Formula & Space group & System & Functional & Result & observed \\
\hline
GaZn2BaGe & I4mm & - & DFT-r2SCAN & Ba 5p electron count per atom (filled states) 6.0; centroid of the occupied Ba 5p PDOS (EF = 0) -13.36 eV; Zn 3d electron count per atom (filled states) 10; centroid of the occupied Zn 3d PDOS (EF = 0) -7.37 eV; Ga 4s electron count per atom (filled states) 1.5; centroid of the occupied Ga 4s PDOS (EF = 0) -6.22 eV & - \\
GaInLi2Te4 & I-4 & - & r²SCAN+rVV10 & effective mass of holes in the a–b plane 0.75 m0; hole effective mass along the c axis 0.60 m0 & - \\
C4H12Cl9NW3 & P-3m1 & - & r²SCAN+rVV10 shifted to the HSE06 gap & calculated absorption edge offset above Eg 0.02 eV; direct-transition absorption onset at α = 10 × 10⁴ cm⁻¹ 2.57 eV; absorption coefficient at 589 nm from direct transitions 0.38 per μm; ideal solar conversion efficiency of a 0.5 micron thick PV cell without phonon-assisted absorption 21.1 % & - \\
NiCe3Si3 & Imm2 & - & DFT-r2SCAN & E_f -0.7 eV/atom & - \\
C13H5F5O2 & P21 & - & r²SCAN+rVV10 & me* at 2° from a 10 m0; me*[010] 12 m0 & - \\
Pt2Y2S7 & Fd-3m & - & r²SCAN+SOC & spin-splitting energy ΔE (VB) 0.00 meV; spin-splitting coefficient αVB 0.00 eV Å; spin-orbit-induced spin splitting in the conduction band 0.00 meV; linear spin-splitting coefficient of the conduction band 0.00 eV Å & - \\
NbFeRuSn & F-43m & - & DFT-r2SCAN & CIELAB lightness L* 77; CIELAB a* 2; CIELAB yellow-blue coordinate b* -3; CIELAB chroma 3 & - \\
VHfTe4 & P2/m & - & r²SCAN+rVV10 & density of states at the Fermi level 0.35 per eV per atom & - \\
Ga3Ni5Ba & Cmcm & - & DFT-r2SCAN & Ba 5p electron count per atom (filled states) 5.9; centroid of the occupied Ba 5p PDOS (EF = 0) -13.20 eV; Ni 3d electron count per atom (filled states) 8.9; centroid of the occupied Ni 3d PDOS (EF = 0) -1.72 eV; Ga 4s electron count per atom (filled states) 1.4; centroid of the occupied Ga 4s PDOS (EF = 0) -6.77 eV & - \\
Na2LuMoO8P & Ibca & - & DFT-r2SCAN & principal EFG component Vzz at the Na site -1.58 ×10²¹ V/m²; EFG asymmetry parameter η at the Na site 0.49; magnitude of the Na quadrupole coupling constant 3.98 MHz; highest NQR transition frequency for Na 2.07 MHz; principal EFG component Vzz at the Lu site -6.67 ×10²¹ V/m²; EFG asymmetry parameter η at the Lu site 1 & - \\
monoclinic TaTe2 & C2/m & - & r²SCAN+rVV10 & shear modulus 26.1 GPa; tensile modulus 64.5 GPa; transverse contraction ratio 0.24; D_calc 9.04 g/cm3; bulk modulus B 36.0 GPa; universal anisotropy index A^U 2.3 & density 9.4 g/cm³ \\
Ir3Co3Cr2 & Pm & - & DFT-r2SCAN & E_f -0.1 eV/atom & - \\
Co3WTi4 & P4/mmm & - & DFT-r2SCAN & shear modulus 77.2 GPa; tensile modulus 201 GPa; transverse contraction ratio 0.30; D_calc 8.16 g/cm3; bulk modulus B 168 GPa; universal anisotropy index A^U 0.06 & - \\
GaInNi & F-43m & - & DFT-r2SCAN & Ni–Ga nearest-neighbor distance 2.56 Å; Ni–In nearest-neighbor distance 2.56 Å & - \\
Ir4ScLa2Ge3 & P-4m2 & - & DFT-r2SCAN & bulk modulus B0 149 GPa & - \\
C20H40Ag2N2O6S8 & P-1 & - & r²SCAN+SOC & spin-splitting energy ΔE (VB) 0.00 meV; spin-splitting coefficient αVB 0.00 eV Å; spin-orbit-induced spin splitting in the conduction band 0.00 meV; linear spin-splitting coefficient of the conduction band 0.00 eV Å & - \\
Al3MnLa3Si2 & P-62m & - & DFT-r2SCAN & La 5d electron count per atom (filled states) 2.3; centroid of the occupied La 5d PDOS (EF = 0) -2.34 eV; La 4f electron count per atom (filled states) 0.2; centroid of the occupied La 4f PDOS (EF = 0) -1.70 eV; Mn 3d electron count per atom (filled states) 5.6; centroid of the occupied Mn 3d PDOS (EF = 0) -3.05 eV & - \\
LaAu(CO3)2 & C2/c & - & DFT-r2SCAN & density of states effective mass for electrons 1.6 m0; effective density of states at the conduction band edge at 300 K 5.1e+19 cm⁻³; energy separation to the next conduction band 0.24 eV; effective hole mass 10 m0; DOS effective mass m*_DOS (holes) 12 m0; hole effective density of states (Nv) at 300 K 1e+21 cm⁻³ & - \\
TiPt5Si & P4/mmm & - & DFT-r2SCAN & mean Bader basin volume V_Bader of Ti 8.8 Å³; mean Bader basin volume V_Bader of Pt 18.0 Å³; mean Bader basin volume V_Bader of Si 7.8 Å³ & - \\
IrNi2Hf2 & P4/mbm & 193Ir Mössbauer spectrum & DFT-r2SCAN & isomeric shift of iridium referred to Ir metal 0.46 mm/s & - \\
Sr2As6O11 & P1 & - & DFT-r2SCAN & hole effective mass at 23° from the normal to the bc plane 2.4 m0; mh* (7° from b*) 3.1 m0; hole mass 10° off [101] 6.9 m0 & - \\
Ga4Cu5Ba2 & Fmmm & - & DFT-r2SCAN & Ba 5p electron count per atom (filled states) 5.9; centroid of the occupied Ba 5p PDOS (EF = 0) -13.72 eV; Cu 3d electron count per atom (filled states) 9.7; centroid of the occupied Cu 3d PDOS (EF = 0) -3.22 eV; Ga 4s electron count per atom (filled states) 1.4; centroid of the occupied Ga 4s PDOS (EF = 0) -6.31 eV & - \\
PmP3O9 & Cc & - & r²SCAN shifted to the HSE06 gap & refractive index at 589 nm for light polarized along b 1.55; refractive index at 589 nm normal to the ab plane 1.56; refractive index n along [100] at λ = 589 nm 1.57 & - \\
Rh2GdB2C & I4/mmm & - & DFT-r2SCAN & elastic stiffness constant C11 286 GPa; elastic stiffness constant C12 182 GPa; elastic stiffness constant C13 163 GPa; elastic stiffness constant C33 312 GPa; elastic stiffness constant C44 32.9 GPa; elastic stiffness constant C66 148 GPa & - \\